First-principles data

compound  case  theory  remark  normalised mid-film polar displacement δ/δ_bulk along the bulk displacement direction [%]  absolute in-plane polar displacement of the cations with respect to the anions at mid-film [angstrom]  relative cation–anion displacement at the centre of the film (positive for cations shifted towards the positive surface) [angstrom]
freestanding (111)-oriented HfO2 thin film 10 cation layers thick, cut from the ferroelectric orthorhombic Pca2_1 phase  polarization along c, 1 OH⁻ adsorbed on the positive surface and 1 H⁺ on the negative surface per 45 Å² cell  r²SCAN+rVV10  not checked against measurements  103  0.235  0.180